Simulation summary

## Pd4Ag5 (space group #71), +3% (100) biaxial strain, out-of-plane dimension fixed
r2SCAN+D3(BJ)-ATM results
electronic density of states near the Fermi level (within about 0.2 eV): 0.411 states/eV per atom

## Pt5Li (space group #123)
DFT-HSE06 results
electronic density of states near the Fermi level (within about 0.2 eV): 0.855 states/eV per atom
G_VRH: 52.10 GPa
E_Hill: 138.6 GPa
C11: 291.6 GPa
C12: 106.6 GPa
C13: 115.2 GPa